DFT results

HfZn2Ga in P4/mmm by DFT (r2SCAN) => Ga 4p orbital occupancy per atom 2.8, E<sub>F</sub>-referenced center of mass of the occupied Ga 4p partial DOS -3.32 eV
BaPdAs in P6<sub>3</sub>/mmc, No. 194 by r2SCAN+rVV10 => electronic density of states at the Fermi level N(E<sub>F</sub>) 0.61 per eV per atom
CaMgAu4Zn2 in R-3m by DFT (r2SCAN) => spectral reflectance R(λ) at 450 nm 61 %, spectral reflectance R(λ) at 550 nm 76 %, spectral reflectance R(λ) at 633 nm 83 %, spectral reflectance R(λ) at 650 nm 83 %
Sc6Co5Al in Immm by DFT (r2SCAN) => Bader partial charge averaged over Sc sites 1.42 e, Bader partial charge averaged over Co sites -1.47 e, Bader partial charge averaged over Al sites -1.15 e
CoNi<sub>4</sub>Zn in P4/mmm, No. 123 by DFT (r2SCAN) => resistivity × MFP, worst axis 24.8 ×10⁻¹⁶ Ω m²
U4Re7Si6 in Im-3m by DFT (r2SCAN) => Bader partial charge averaged over U sites 1.40 e, Bader partial charge averaged over Re sites -0.52 e, Bader partial charge averaged over Si sites -0.33 e
Tl<sub>2</sub>PbNpCl<sub>8</sub> in P2/m, No. 10 by r2SCAN+U => V<sub>zz</sub>(Tl) 13.4 ×10²¹ V/m², Tl quadrupolar asymmetry parameter η<sub>Q</sub> 0.01, V<sub>zz</sub>(Pb) -27.2 ×10²¹ V/m², Pb quadrupolar asymmetry parameter η<sub>Q</sub> 0.51
Mg<sub>3</sub>Ag<sub>6</sub>Ga<sub>2</sub> in C2/m, No. 12 by DFT (r2SCAN) => real dielectric function ε<sub>1</sub>(633 nm) -17, optical dielectric constant (imaginary part, 633 nm) 22
Ce<sub>2</sub>Ir<sub>5</sub>B<sub>2</sub> in R-3m, No. 166 by DFT (r2SCAN) => Ce 5d PDOS at E<sub>F</sub> (states/eV/Ce atom) 0.34, Ce 4f PDOS at E<sub>F</sub> (states/eV/Ce atom) 1.15, Ir 5d PDOS at E<sub>F</sub> (states/eV/Ir atom) 0.26, B 2p PDOS at E<sub>F</sub> (states/eV/B atom) 0.15
D024 TiNi<sub>3</sub> by DFT (r2SCAN) => shear elastic modulus 108 GPa, Young's modulus of elasticity 277 GPa, Poisson ratio 0.28, mass density 8.17 g/cm3, bulk modulus (K) 214 GPa, universal anisotropic index 0.11
Sr3BiMn2Ti2O12 in C2/m by r2SCAN+U shifted to the HSE06 gap => refractive index for 589 nm light polarised at an angle of 33° to the a-axis 3.32, 589 nm refractive index for polarization 54° off the c-axis 2.60, refractive index n along [010] at λ = 589 nm 2.62
Ce<sub>2</sub>ONCl in P3m1, No. 156 by DFT (r2SCAN) => magnitude of C<sub>Q</sub>(N) 0.358 MHz, highest N NQR frequency 0.276 MHz, V<sub>zz</sub>(Cl) 1.76 ×10²¹ V/m², Cl quadrupolar asymmetry parameter η<sub>Q</sub> 0.01, magnitude of C<sub>Q</sub>(Cl) 3.47 MHz, highest Cl NQR frequency 1.74 MHz